Calculated properties

| compound | system | functional | remark | result |
|---|---|---|---|---|
| amorphous InGaZnO₄ cooled from the melt at 3 K/ps | O atom (bonded to 1 In, 1 Ga and 1 Zn at 1.82 to 2.09 Å), undefected host, quenched structure no. 5 | r2SCAN with semicore states | such values missed their lab check; a learned potential made the glass | ¹⁷O quadrupole coupling C_Q (eQV_zz/h) 5.73 MHz |
| OH-terminated α-cristobalite SiO₂(101) with 4.9 single Si-OH groups per nm² | band of the bend of OH bonded to Si (mixed with the motion of the slab's own bonds; the higher in wavenumber of 2 such; 2 modes per cell) at the reacting site before the step O-H* + SiMe3Cl → O-SiMe2Cl* + CH4, supercell cross-section 1.6 nm² | PBEsol | such values missed their lab check in r2SCAN+rVV10 | harmonic vibrational frequency (intensity-weighted average) 991 cm⁻¹ |